ordered Mg0.25Cd0.25Hg0.5Te in R3m, Zn_Cd, site fraction 1/4 by r²SCAN => calculated largest E_g near the Fermi energy 0.359 eV, calculated HOMO-LUMO gap 0.359 eV
SiGe3N4O2 in P1 by B1WC => calculated largest E_g near the Fermi energy 4.786 eV, calculated HOMO-LUMO gap 4.786 eV